At the r2SCAN with independent particles and HSE06's gap level, trigonal Cu4Ge2HI4Cl (P-3m1, No. 164) shows a spread of the onset of absorption between polarisations of 1.59 eV, an electronic permittivity by independent particles of 6.19, a limiting solar efficiency of a film 500 nm thick of 32.0 % and an absorption coefficient at 589 nm of 3.78 per μm.
According to r2SCAN+U, monoclinic Hf2V2O9 (C2/m, No. 12) has a net moment of 0.00 μB per atom.
According to DFT (r2SCAN), trigonal Bi2MgSnSeS4 (P3m1, No. 156) has a net moment of 0.00 μB per atom.
At the DFT (r2SCAN) level, monoclinic HfZrCl8 (C2, No. 5) shows a theoretical band gap of 3.58 eV.
According to hybrid DFT (HSE06), trechmannite (AgAsS2) (temperature: 300) has a lattice thermal conductivity in its best direction at 300 K by the Boltzmann equation in HSE06 of 0.78 W/(m K), a mean lattice thermal conductivity with one isotope of each element at 300 K by the Boltzmann equation in HSE06 of 0.67 W/(m K), a share of the heat-carrying phonons' scattering that is by four-phonon collisions at 300 K by the Boltzmann equation in HSE06 of 16.7 %, a free path beyond which half of the heat is carried at 300 K by the Boltzmann equation in HSE06 of 41.9 nm, a lattice thermal conductivity along a at 300 K by the Boltzmann equation in HSE06 of 0.78 W/(m K) and a lattice thermal conductivity along b at 300 K by the Boltzmann equation in HSE06 of 0.78 W/(m K).
At the DFT (r2SCAN) level, tetragonal Cs2CrH5 (P4/mmm, No. 123) shows a largest atomic moment of 2.23 μB, a magnetisation of 0.00 T and a lead of parallel spins over the best other order of -45 meV per magnetic atom.
According to Boltzmann equation in PET-MAD, on a structure that the potential relaxed and DFT didn't, with Rb's mass set to 132.9, Rb2Si2Te2S3 (P213) (temperature: 300, mass of: Rb, mass: 132.9) has a mean width of the phonons, as a share of their frequency, at 300 K by the Boltzmann equation in a learned potential, with one element's mass changed of 12.66 %.
According to Boltzmann equation in PET-MAD, on a structure that the potential relaxed and DFT didn't, tetragonal lanthanum oxyiodide (LaOI) (P4/nmm, No. 129) (temperature: 300) has a mean lattice thermal conductivity at 300 K by the Boltzmann equation in a learned potential of 4.01 W/(m K), a lattice thermal conductivity in its best direction at 300 K by the Boltzmann equation in a learned potential of 5.66 W/(m K), a lattice thermal conductivity in its worst direction at 300 K by the Boltzmann equation in a learned potential of 0.71 W/(m K), a ratio of the best direction's lattice thermal conductivity to the worst's at 300 K by the Boltzmann equation in a learned potential of 7.93, a mean lattice thermal conductivity with one isotope of each element at 300 K by the Boltzmann equation in a learned potential of 4.01 W/(m K) and a mean width of the phonons, as a share of their frequency, at 300 K by the Boltzmann equation in a learned potential of 1.80 %.
At the DFT (r2SCAN) level, tetragonal Cd3ZnS4 (I-42m, No. 121) shows a density-of-states mass of the electrons of 0.17 mₑ, a density-of-states mass of the holes of 2.01 mₑ, an electrons' least distance to the next band, among the states near their edge of 2.03 eV, an electron mass in the lightest direction of 0.17 mₑ, an electron mass in the heaviest direction of 0.18 mₑ and a distance from the electrons' edge to the other spin's of 0.00 eV.
At the DFT (r2SCAN) level, Ti2Nb2O9 (Cmcm) shows an energy of formation of -3.05 eV per atom.
According to DFT (r2SCAN), cubic TaCu3Po4 (P-43m, No. 215) (temperature: 300) has a lattice thermal conductivity along c at 300 K by the Boltzmann equation in r2SCAN of 3.07 W/(m K).
At the r2SCAN+U level, monoclinic nickel niobate (NiNb2O6) (P21/c, No. 14) shows a net moment of 0.00 μB per atom.
According to r2SCAN+rVV10, from the optical spectrum, Na2SnBi (P4/mmm) has a plasma energy of the free electrons of 7.55 eV.
At the DFT (r2SCAN) level, LiAgCdSnSe4 (I-4) shows a bulk modulus of 40 GPa.
At the DFT (r2SCAN) level, Sc3Ge2SbTe8 (C2/m) shows a net moment of 0.00 μB per atom.
At the r2SCAN+rVV10 level, hexagonal K8CdZn7As8 (P-6m2, No. 187) shows an energy of formation of -0.58 eV per atom.
According to DFT (r2SCAN), Sn3GeO8 (Immm) has an energy of formation of -1.82 eV per atom.
According to r2SCAN+rVV10, orthorhombic HfTaWSb (010) (Cmcm, No. 63) has a surface energy of 1.25 J/m².
According to G0W0@r2SCAN, cubic Rb2BiNbO6 (Fm-3m, No. 225) has a complexity factor of the electrons by G0W0 of 2.9, an electron mass by G0W0, in the lightest direction of 0.26 mₑ, an electron mass by G0W0, in the heaviest direction of 0.26 mₑ, an assured complexity factor of the electrons by G0W0 of 2.9 and an assured density-of-states mass of the electrons by G0W0 of 0.54 mₑ.
According to DFT (r2SCAN), hexagonal WAlC2 (P63/mmc, No. 194) has a volume of 9.8 Å³ per atom.
At the AMSET without the carriers' screening of phonons (r2SCAN's bands fitted to HSE06's, with spin-orbit coupling) level, orthorhombic HgZnSe2 (Pna21, No. 33) (temperature: 900, bands: hse06, carriers: electrons, doping: 19) shows a mobility of electrons at 900 K by AMSET of 129 cm²/(V s), a mobility of electrons at 900 K by AMSET along the second-best axis of 127 cm²/(V s), a share of polar phonons in the pure crystal's scattering of electrons at 900 K of 96 %, a rate at which polar phonons scatter electrons in the pure crystal at 900 K of 120.5 per ps, a mobility with 10¹⁹ electrons per cm³ at 900 K by AMSET of 103 cm²/(V s) and a conductivity with 10¹⁹ electrons per cm³ at 900 K by AMSET of 166 S/cm.
At the hybrid DFT (HSE06) level, CaGe(BF4)Cl3 (R-3) shows a theoretical band gap of 5.11 eV.
At the DFT (r2SCAN) level, PtGe2S (P21/c) shows a bulk modulus of 107 GPa.
At the DFT (r2SCAN) level, rhombohedral SrSnSe2 (R-3m, No. 166) shows a volume of 29.5 Å³ per atom.